First-principles data

PBEsol gives Sn diffusion along the coincidence interface of Cu(111) with β-Si3N4(0001) (matched at 9:1 surface cells, rotated by 0°, Si3N4 strained by -0.3% and -0.3%) (remark: the same calculation in r2SCAN missed its lab check; an idealized interface) a migration barrier of the pair of substitutional Sn and a vacancy on Cu sites (along [-101]) of 1.42 eV and a migration barrier of the pair of substitutional Sn and a vacancy on Cu sites (along [1-21]) of 1.42 eV.